{"formula": "VNiPt14", "sg": "P4/mmm, no. 123", "xc": "r2SCAN", "nearest neighbours (Ni–Pt) [Å]": 2.71, "nearest neighbours (Pt–Pt) [Å]": 2.71, "nearest neighbours (V–Pt) [Å]": 2.71}
{"formula": "Na2Mn2PaSe6", "sg": "C2/m", "xc": "r2SCAN+rVV10", "calculated whole band gap of the insulating spin [eV]": 1.97}
{"formula": "HgThV2O8", "sg": "I-4m2", "xc": "HSE06", "calculated band gap [eV]": 4.1}
{"formula": "Zr2PtSi", "sg": "Amm2, no. 38", "xc": "r2SCAN", "reflectance (450 nm) [%]": 47, "reflectance (550 nm) [%]": 53, "reflectance (633 nm) [%]": 53, "reflectance (650 nm) [%]": 54}